Calculated properties

## freestanding (111)-oriented brookite (Pbca) TiO2 film 4 cation layers thick, Miller indices referred to a 9.2 × 5.4 × 5.1 Å cell, 4 HF adsorbed per 74 Å² surface cell on each side
r²SCAN+rVV10 results
remark: not checked against measurements
⟨q_Bader⟩ of cations in cation layer 1 (surface layer = 1, average of both faces): 2.36 e
⟨q_Bader⟩ of cations in cation layer 2 (surface layer = 1, average of both faces): 2.35 e

## free-standing (100) film of body-centred-tetragonal ZnO, space group P42/mnm, 6 cation layers thick, indexed using lattice parameters 5.5, 5.5 and 3.3 Å, 2×1 simulation cell, 2 H2O per 36 Å² added to each of the two surfaces
r²SCAN+rVV10 results
remark: not checked against measurements
⟨q_Bader⟩ of cations in cation layer 1 (surface layer = 1, average of both faces): 1.28 e
⟨q_Bader⟩ of cations in cation layer 2 (surface layer = 1, average of both faces): 1.27 e
⟨q_Bader⟩ of cations in cation layer 3 (surface layer = 1, average of both faces): 1.27 e

## freestanding Hf0.5Zr0.5O2 membrane with (211) faces and 5 cation layers, derived from the antipolar orthorhombic Pbca polymorph, indexing cell: 10.0 × 5.2 × 5.1 Å, cation order: alternating Hf/Zr planes, biaxial strain: +1.5%, adsorbates: none
r²SCAN+rVV10 results
remark: not checked against measurements; it may have no barrier to the lower form; only metastable
average cation Bader charge in cation layer 1 (counted from the surface with the higher vacuum level): 2.64 e
average cation Bader charge in cation layer 2 (counted from the surface with the higher vacuum level): 2.67 e
average cation Bader charge in cation layer 3 (counted from the surface with the higher vacuum level): 2.68 e
average cation Bader charge in cation layer 4 (counted from the surface with the higher vacuum level): 2.68 e
average cation Bader charge in cation layer 5 (counted from the surface with the higher vacuum level): 2.64 e

## free-standing rutile (P42/mnm) GeO2(001) slab with 10 cation layers, (2×2) cell, 8 H2O(ads)/78 Å² on each side
r²SCAN+rVV10 results
remark: not checked against measurements
⟨q_Bader⟩ of cations in cation layer 1 (surface layer = 1, average of both faces): 2.58 e
⟨q_Bader⟩ of cations in cation layer 2 (surface layer = 1, average of both faces): 2.60 e
⟨q_Bader⟩ of cations in cation layer 3 (surface layer = 1, average of both faces): 2.59 e
⟨q_Bader⟩ of cations in cation layer 4 (surface layer = 1, average of both faces): 2.59 e
⟨q_Bader⟩ of cations in cation layer 5 (surface layer = 1, average of both faces): 2.59 e

## freestanding ZrO2 membrane with (210) faces and 8 cation layers, derived from the antipolar orthorhombic Pbca polymorph, Miller indices referred to a 10.1 × 5.3 × 5.1 Å cell, 3 H2O adsorbed per 74 Å² surface cell on each side
r²SCAN+rVV10 results
remark: not checked against measurements
⟨q_Bader⟩ of cations in cation layer 1 (surface layer = 1, average of both faces): 2.66 e
⟨q_Bader⟩ of cations in cation layer 2 (surface layer = 1, average of both faces): 2.69 e
⟨q_Bader⟩ of cations in cation layer 3 (surface layer = 1, average of both faces): 2.68 e
⟨q_Bader⟩ of cations in cation layer 4 (surface layer = 1, average of both faces): 2.68 e